tetragonal SrTiO3 in I4/mcm, -3% biaxial strain in the (001) plane, other dimensions held by DFT-PBE => ΔE vs. the undeformed cell 29.34 meV per atom, average in-plane stress (tensile positive) -13.24 GPa
ordered Ga0.5Al0.5N in R3m by PET-OMAD-S (machine-learned potential) => Voigt–Reuss–Hill shear modulus 69.12 GPa, aggregate Young's modulus Y (VRH) 178.5 GPa, stiffness matrix element C11 288.2 GPa, stiffness matrix element C12 95.03 GPa, stiffness matrix element C13 45.00 GPa, stiffness matrix element C33 334.7 GPa
Ga3Au in Pm-3n, at 2.5 GPa by DFT-PBEsol (remark: doubtful) => density of electronic states g(E) within roughly 0.2 eV on either side of the Fermi level 0.396 states/eV per atom
NaHP2O6 in R32 by MACE-MPA-0 (machine-learned potential) => average volume per atom 7.5 A^3/atom